Calculated properties

Formula; Space group; Theory; Volumetric mass density [g/cm³]; E_hull (compound itself excluded from the hull) [meV atom⁻¹]
weberite-type O7Sm3Ta; No. 20; r2SCAN; 7.93; -30